Computed values

DFT-r2SCAN predicts that CaRhN [P4$_{2}$/mmc] has a resistivity at 300 K of 11.6 μΩ cm.
DFT-r2SCAN predicts that BaPt$_{2}$Al$_{2}$ [I4/mmm] has a resistivity at 300 K of 15.0 μΩ cm.